First-principles data

Y4Te3Se4 in No. 12 by r2SCAN+D3(BJ)-ATM (remark: doubtful: it includes the strain energy of another functional's geometry) → E_f -1.86 eV/atom
YSeH in No. 194 by WC → E_f -1.60 eV/atom